monoclinic Sr₂ZnWO₆, -1.5% uniaxial strain along [010]; DFT-PBEsol; calculated minimum direct band gap: 3.088 eV